Simulation summary

Q: What does r2SCAN give for YCuSe2 [C2/m]?
A: The polaron mass for holes is 0.86 m_0.

Task: estimate the r²SCAN with spin–orbit coupling result for MnNiGe [P-62m].
Answer: mL(Mn) with spins along the c direction 0.014 Bohr magnetons and m_orb(Mn) for M ∥ a 0.014 Bohr magnetons

Task: estimate the r2SCAN result for MgIr2Al3 [Cmmm].
Answer: Ir quadrupolar coupling constant CQ (absolute value) 376 MHz and max. NQR freq. (Ir) 190 MHz

Task: estimate the r²SCAN with spin–orbit coupling result for IrGa2 [Cmcm] (remark: The undoped crystal's own electrons and holes change the coefficient by 10 μV/K or more up to 10²¹ per cm³ at 300 K, up to 10²¹ at 600 K and up to 10²¹ at 900 K, and the second set's often at heavier doping and lower temperature too. Those values hang on the overlap, and on giving electrons and holes the same relaxation time. HSE06 gives these bands no gap).
Answer: Seebeck coefficient at zero doping and 300 K with 1/τ(E) ∝ DOS(E) 0 uV/K, Seebeck coefficient at zero doping and 600 K with 1/τ(E) ∝ DOS(E) 3 uV/K and Seebeck coefficient at zero doping and 900 K with 1/τ(E) ∝ DOS(E) 7 uV/K

Q: What does r²SCAN with HSE06 band edges give for Nb_Hf in HfOS [P213] (in the growth that favours it most)?
A: The defect formation energy at mid-gap is 1.18 eV.

Task: estimate the r2SCAN result for Ag4Au4Sb [I4/mmm].
Answer: principal EFG component Vzz at the Au site -2.70 ×10²¹ V/m², quadrupole asymmetry parameter for gold 0.37, Au quadrupolar coupling constant CQ (absolute value) 35.8 MHz and max. NQR freq. (Au) 18.3 MHz

Task: estimate the r2SCAN result for Co2IrPd [P4/mmm].
Answer: Ir quadrupolar coupling constant CQ (absolute value) 48.1 MHz and max. NQR freq. (Ir) 24.0 MHz

Task: estimate the r2SCAN result for YMg11Au [C2/m].
Answer: principal EFG component Vzz at the Au site -4.87 ×10²¹ V/m², quadrupole asymmetry parameter for gold 0.53, Au quadrupolar coupling constant CQ (absolute value) 64.5 MHz and max. NQR freq. (Au) 33.7 MHz

Task: estimate the HSE06 with spin–orbit coupling result for Sr3Te2S [P-3m1].
Answer: intrinsic charge-carrier density (ni, 900 K) 1.1e+14 per cm³

Task: estimate the r2SCAN result for BaAu2Ga3 [P6/mmm].
Answer: Au quadrupolar coupling constant CQ (absolute value) 225 MHz and max. NQR freq. (Au) 113 MHz

Q: What does r2SCAN give for the 197Au Mössbauer spectrum of HfZrPdAu [P4mm]?
A: The electric quadrupole splitting at the gold nucleus is -2.03 mm/s, the principal EFG component Vzz at the Au site is -19.1 ×10²¹ V/m² and the quadrupole asymmetry parameter for gold is 0.00.

Q: What does r2SCAN give for Ba2Pd4AuIn3 [P-4m2]?
A: The principal EFG component Vzz at the Au site is 9.10 ×10²¹ V/m² and the quadrupole asymmetry parameter for gold is 0.00.

Task: estimate the r2SCAN result for the 193Ir Mössbauer spectrum of CaIrGe2 [Immm].
Answer: electric quadrupole splitting at the iridium nucleus -3.51 mm/s, principal EFG component Vzz at the Ir site -22.0 ×10²¹ V/m² and quadrupole asymmetry parameter for iridium 0.45

Q: What does r2SCAN give for Cr2CoRh [Pmmm] (remark: With all its spins parallel, the crystal lies 51 meV per spin above this order in r2SCAN, which is far less than in the model. So its spins don't follow the model, and none of these values can be relied on)?
A: The Weiss temperature is -1490 K.

Q: What does r2SCAN give for the 197Au Mössbauer spectrum of La2AuZn [Pmma]?
A: The electric quadrupole splitting at the gold nucleus is -0.50 mm/s, the principal EFG component Vzz at the Au site is -4.60 ×10²¹ V/m² and the quadrupole asymmetry parameter for gold is 0.33.

Task: estimate the r²SCAN+rVV10 with HSE06 band edges result for the R-3m Bi2GeTe4(0001)/P21/m PbTi3O7(001) heterointerface (remark: this method missed its lab check).
Answer: conduction-band offset (Bi2GeTe4 minus PbTi3O7) -1.35 eV

Task: estimate the r2SCAN result for Ba4MgSbO8 [Cmmm].
Answer: barium 5d density of states at the Fermi energy per eV per barium atom 0.055, antimony 5s density of states at the Fermi energy per eV per antimony atom 0.00, antimony 5p density of states at the Fermi energy per eV per antimony atom 0.003 and oxygen 2p density of states at the Fermi energy per eV per oxygen atom 0.47

Q: What does r²SCAN with HSE06 band edges give for C_O in CuNb3O8 [P21/c] (site 4e at 0.35 0.6 0.54, in the growth that favours it most) (remark: further charges may be stable)?
A: The defect formation energy at mid-gap is 5.84 eV.

Task: estimate the r²SCAN with spin–orbit coupling result for MgNi14Ir [Amm2].
Answer: mL(Ir) with spins along the c direction 0.089 Bohr magnetons and m_orb(Ir) for M ∥ a 0.091 Bohr magnetons

Task: estimate the r²SCAN+rVV10 with HSE06 band edges result for the Pnma Cd2GeAs4(100)/F-43m GaP(111)B heterointerface.
Answer: valence-band offset (Cd2GeAs4 minus GaP) 0.66 eV and conduction-band offset (Cd2GeAs4 minus GaP) -0.81 eV

Task: estimate the r2SCAN result for the 193Ir Mössbauer spectrum of MnIrCuGa [F-43m].
Answer: electric quadrupole splitting at the iridium nucleus -0.36 mm/s, principal EFG component Vzz at the Ir site -2.35 ×10²¹ V/m² and quadrupole asymmetry parameter for iridium 0.00

Task: estimate the r²SCAN+rVV10 result for Au(111) on Sc-terminated ScB2(0001).
Answer: Wad (capped at 2γ_metal) 1.95 J/m^2

Task: estimate the r²SCAN with HSE06 band edges result for interstitial Mg in Mg2SiO4 [Cmc21] (remark: further charges may be stable).
Answer: (+2/0) transition level above the valence band 4.42 eV and (+2/0) transition level below the conduction band 2.32 eV

Q: What does r2SCAN give for CaCuGeO4·H2O [P21/c] (at 600 K)?
A: The Cv-weighted anharmonic phonon linewidth as % of frequency is 4.8.